Computed values

1. parallel bilayer of BN midway between Ab Bc and Ab Ca stacking, at 2 GPa vertical pressure, sites listed from the bottom up, capitals for anions: r2SCAN+rVV10 (remark: not checked against measurements) energy (enthalpy) relative to Ab Bc stacking 7.00 meV per unit cell, perpendicular distance between facing atomic planes of neighbouring layers 3.181 Å